First-principles data

Task: estimate the PBEsol result for an ultrathin sheet of tantalum niobium selenide TaNb2Se6.
Answer: density of states within about 0.2 eV of the Fermi level 0.643 states/eV per atom

Task: estimate the PW91 result for the zirconium tantalum tungsten carbide ZrTa2WC4 (space group Cmmm, #65).
Answer: density of states within about 0.2 eV of the Fermi level 0.307 states/eV per atom

Task: estimate the LDA result for SnGeSi2P4 (space group I-4).
Answer: density of states within about 0.2 eV of the Fermi level 0.354 states/eV per atom

Q: What does PBEsol give for MgCu4Sn (space group F-43m) (at 4 GPa) (remark: doubtful)?
A: The density of states within about 0.2 eV of the Fermi level is 0.140 states/eV per atom.

Q: What does WC give for Sb2O4Se (space group C2/m) (at 6 GPa)?
A: The density of states within about 0.2 eV of the Fermi level is 0.331 states/eV per atom.

Q: What does TPSS give for intermetallic NbW3 (space group Cmmm, #65)?
A: The density of states within about 0.2 eV of the Fermi level is 0.404 states/eV per atom and the mean Fermi velocity is 7.481 10⁵ m/s.

As measured, Pt3Mn (Pm-3m) has an ordered moment of 3.6 μB (Cu3Au type, for Mn, 77 K, neutron diffraction and magnetization).
Task: estimate the TPSS result for Cu3Au-type Pt3Mn.
Answer: density of states within about 0.2 eV of the Fermi level 0.743 states/eV per atom, mean Fermi velocity 4.222 10⁵ m/s, spin polarisation near the Fermi level 23.78 % and largest spin moment on one atom 3.712 μB

Q: What does PBEsol give for intermetallic SrScIr4 (space group F-43m, #216)?
A: The density of states within about 0.2 eV of the Fermi level is 0.893 states/eV per atom.

Q: What does PBEsol give for La2MnTiO6 (space group P4/mmm)?
A: The density of states within about 0.2 eV of the Fermi level is 0.311 states/eV per atom and the spin polarisation near the Fermi level is -41.34 %.

Q: What does PBEsol give for TaOSe (space group Pmn21, #31)?
A: The density of states within about 0.2 eV of the Fermi level is 0.566 states/eV per atom.

Q: What does PBE give for PbSiCSn (space group R3m, #160)?
A: The density of states within about 0.2 eV of the Fermi level is 0.288 states/eV per atom.

Task: estimate the MS2 result for B2 RuAl.
Answer: density of states within about 0.2 eV of the Fermi level 0.783 states/eV per atom, mean Fermi velocity 5.569 10⁵ m/s and energy relative to the P213 structure -195.9 meV/atom